At the HSE06 on r2SCAN geometries level, an O atom (bonded to 1 In and 2 Ga; 3.00 Å from the defect) at an O vacancy holding one H (charge +1; as H on metal; the missing O was bonded to 1 Ga and 3 Zn; nearest metals Zn at 1.8 Å, Zn at 1.9 Å, Zn at 2.6 Å, Ga at 3.0 Å and In at 3.4 Å) in glassy InGaZnO₄ (remark: such values missed their lab check; a learned potential made the glass) shows a quadrupole coupling C_Q of ¹⁷O of 6.07 MHz.